## tetragonal Co1 Rh1 Si4 (space group I4₁/amd)
r²SCAN results
resistivity ρ at 300 K: 23.5 uOhm cm

## cubic Ag1 Dy2 Ir1 (space group Fm3̄m)
GGA-PBEsol results
resistivity ρ at 300 K: 15.3 uOhm cm

## tetragonal Al5 Cu3 La2 (space group P4mm)
r²SCAN results
resistivity ρ at 300 K: 19.7 uOhm cm

## trigonal Hf1 Mo4 Nb7 (space group P3̄m1)
r²SCAN results
resistivity ρ at 300 K: 23.4 uOhm cm

## rhombohedral C3 In2 Ti5 (space group R3̄m)
GGA-PBEsol results
resistivity ρ at 300 K: 13.5 uOhm cm

## MnP-type palladium monosilicide (space group Pnma)
r²SCAN results
resistivity ρ at 300 K: 14.9 uOhm cm
observed: resistivity 20 μΩ cm

## tetragonal Cu5 Pd4 Sr1 Zn4 (space group I4/mcm)
r²SCAN results
resistivity ρ at 300 K: 9.0 uOhm cm

## hexagonal Al1 B8 Mg2 Ti1 (space group P6/mmm)
GGA-PBEsol results
resistivity ρ at 300 K: 7.9 uOhm cm

## orthorhombic Hf2 Si3 (space group Pmmn)
r²SCAN results
resistivity ρ at 300 K: 20.7 uOhm cm

## YB (space group R-3m)
r²SCAN results
resistivity ρ at 300 K: 42.9 uOhm cm

## rhombohedral Be2 C4 Ti3 (space group R3̄m)
r²SCAN results
resistivity ρ at 300 K: 12.4 uOhm cm

## Ti5ReOs4 (space group R-3m)
GGA-PBEsol results
resistivity ρ at 300 K: 4.9 uOhm cm